DFT results

crystal; symmetry; theory; calculated VBM–CBM gap [eV]
In₆WO₁₂; R3̄; r²SCAN; 2.71